Calculated properties

- Ag3Cu2Al5 (Cm), neutral Al vacancy (next to 4 Ag, 6 Al and 2 Cu), 30-atom cell: MGGAC density of states within about 0.4 eV of the Fermi level 0.218 states/eV per atom
- GaRu₂La₅ (Fmmm, orthorhombic), La-site Lu (site 1 of 3), 1 in 20: rev-vdW-DF2 density of states within about 0.4 eV of the Fermi level 0.861 states/eV per atom
- Nb₂La₂O₅S₂ (I4/mmm, tetragonal): PBEsol density of states within about 0.4 eV of the Fermi level 0.349 states/eV per atom, shear modulus (Hill average) 60.25 GPa, Young's modulus (Hill average) 157.9 GPa, elastic constant C11 275.3 GPa, elastic constant C12 104.0 GPa, elastic constant C13 73.95 GPa
- FeHfGe (P4/nmm, tetragonal): r2SCAN (remark: doubtful: the average over energy may be far from the value at the Fermi level itself, and can even change the other way) density of states within about 0.4 eV of the Fermi level 0.598 states/eV per atom
- 1T-platinum diselenide, neutral N interstitial, 27-atom cell: HSEsol density of states within about 0.4 eV of the Fermi level 0.159 states/eV per atom
- Mo₂WTaSe₈ (P-6m2, hexagonal), Mo-site Cr, 1 in 6: LAK density of states within about 0.4 eV of the Fermi level 0.199 states/eV per atom
- Ni3Cu3Al2 (P3m1), Sn substituting for Al (next to 6 Al and 6 Cu), 25% Sn: LDA density of states within about 0.4 eV of the Fermi level 0.854 states/eV per atom, spin polarisation near the Fermi level -32.49 %, net spin moment of the cell 2.275 μB, largest spin moment on one atom 0.568 μB
- MgNiIn5 (P4/mmm), neutral In vacancy (11-fold site), 28-atom cell: PBEsol density of states within about 0.4 eV of the Fermi level 0.450 states/eV per atom